Simulation summary

With r2SCAN meta-GGA, we obtain for a neutral indium vacancy in Y-Ir-In compound Y$_{2}$IrIn (P4/mmm) (32 atoms per supercell, pure elements as reference) a formation enthalpy of 1.54 eV.
With r2SCAN meta-GGA, we obtain for a (010)-oriented surface of CdHg$_{2}$S$_{3}$ (cadmium mercury sulfide) (Cc) (12.4 Å thick) an ionization potential (IP) of 5.87 eV.
With r2SCAN+rVV10, we obtain for the (111) surface of Fe3Ge (Pm-3m) (8.3 Å film) a work function of 4.72 eV.
With SCAN+rVV10, we obtain for a (010)-oriented surface of ScIn$_{2}$N$_{3}$ (scandium indium nitride) (Immm) (11.6 Å thick) an electron affinity (EA) of 3.34 eV.
With HSE03, we obtain for the (110) surface of Y3CoTe (P21/m) (13.8 Å film) a near-Fermi-level density of states (DOS, window half-width ≈ 0.2 eV) of 0.740 states/eV per atom.
With r2SCAN meta-GGA, we obtain for a neutral Y vacancy (site 3 of 3) in Y5C (R-3m) (24-atom cell) a near-Fermi-level density of states (DOS, window half-width ≈ 0.4 eV) of 1.215 states/eV per atom.
Calculations on Ni$_{2}$Mn$_{2}$Pd$_{2}$CoFe (P2/m) with HSE06 hybrid DFT yield a near-Fermi-level density of states (DOS, window half-width ≈ 0.4 eV) of 0.312 states/eV per atom, a DOS spin polarization near E$_{F}$ of -33.03 % and a maximum local spin moment of 3.826 Bohr magnetons.
With DFT (PBEsol), we obtain for a (110)-oriented surface of Pd-Ni-Au-Sn compound Pd$_{2}$NiAu$_{3}$Sn$_{6}$ (C2/m) (12.1 Å thick) a near-Fermi-level density of states (DOS, window half-width ≈ 0.2 eV) of 0.522 states/eV per atom.
Calculations on a neutral nitrogen interstitial defect in Ca-Mn-Pt-Ga compound Ca$_{2}$MnPt$_{4}$Ga$_{3}$ (P$\bar{4}$m2) (30 atoms per supercell, pure elements as reference) with r2SCAN meta-GGA yield a formation enthalpy of 0.84 eV.
Calculations on CdCu$_{2}$SiSe$_{2}$Te$_{2}$ (P1) with HSE06 hybrid DFT yield a unit-cell parameter a of 5.946 Å, a cell parameter along the b axis of 5.965 Å, a unit-cell edge length c of 7.052 Å, a mass density of 5.568 g cm⁻³, an average nearest-neighbor distance of 2.445 Å and an avg. distance from Si to its 4 NNs of 2.416 Å.
Calculations on an indium dopant on a silicon site in TiHf$_{2}$SiO$_{8}$ (I$\bar{4}$m2) (site fraction 1/4) with DFT (PBEsol) yield a theoretical width of the largest electronic gap close to E$_{F}$ of 3.816 eV and a theoretical highest occupied to lowest unoccupied eigenvalue gap of 0.000 eV.
With HSEsol, we obtain for the (11-20) surface of UHg2 (P6/mmm) (10.1 Å film) a work function of 4.20 eV.
With r2SCAN+rVV10, we obtain for Ge$_{2}$SiC (Pm) a near-Fermi-level density of states (DOS, window half-width ≈ 0.4 eV) of 0.068 states/eV per atom.
With r2SCAN meta-GGA, we obtain for the Fe-Ga-Sn compound Fe$_{12}$GaSn (P2/m) a net magnetic moment μ of 2.20 μ_B/atom.
Calculations on a sulfur dopant on a tellurium site (3-fold site) in AgInZrTe$_{3}$ (silver indium zirconium telluride) (P$\bar{1}$) (site fraction 1/18) with r2SCAN meta-GGA yield an energy of substitution of -0.70 eV.
With DFT (PBEsol), we obtain for a neutral C vacancy (next to 3 Hf and 3 Ta) in Hf3Ta4NbC8 (P2/m) (32-atom cell, from the pure elements) a formation enthalpy of 1.18 eV.